Crystal	Symmetry	Case	Method	Remark	E_f [eV/atom]	lab value
BiGaGeSe	P3m1, trigonal	-	DFT-LDA	-	-0.1	-
F6LiRbSi	P312, trigonal	-	MS2	doubtful: it includes the strain energy of another functional's geometry	-3.0	-
BaBiS3	Pm-3m, cubic	-	TM	-	-1.0	-
CuInSe2	R-3m, rhombohedral	-	PBEsol+D3(BJ)	doubtful: it includes the strain energy of another functional's geometry	-0.3	CuInSe2 (I-42d): formation enthalpy = -200 kJ/mol
BiO2	P42/mnm, tetragonal	starting from the Imma phase	optB88-vdW	-	-1.1	-
FePPdPt4	P4/mmm, tetragonal	-	DFT-LDA	doubtful: it includes the strain energy of another functional's geometry	-0.3	-
Cl6NaTi2	P-31m, trigonal	-	SCAN	doubtful: it includes the strain energy of another functional's geometry	-1.9	-
CuFe3Pt4	P4/mmm, tetragonal	-	HSE06 hybrid DFT	-	-0.5	-
HgMg3S5Zn	R3m, rhombohedral	-	vdW-DF-C09	doubtful: it includes the strain energy of another functional's geometry	-1.2	-
IrRh3	P63/mmc, hexagonal	-	PET-OMat-S (machine-learned potential)	-	0.0	-
In6PbSr2	P-3m1, trigonal	-	MACE-MPA-0 (machine-learned potential)	-	-0.3	-
zircon O4ScV	-	-	r2SCAN meta-GGA	-	-3.2	-
Ge2SeTe	Cm, monoclinic	-	SevenNet-0 (machine-learned potential)	-	-0.2	-
AlNb6Pb	Pm-3, cubic	-	HSE06 hybrid DFT	-	-0.1	-
S6SeTa2TeTi2	Cm, monoclinic	-	HSE06 hybrid DFT	-	-1.2	-
AgBeNaSe4Si	I-4, tetragonal	ordered I-4 structure with 33% unlike-atom pairs	SOGGA	doubtful: it includes the strain energy of another functional's geometry	-0.4	-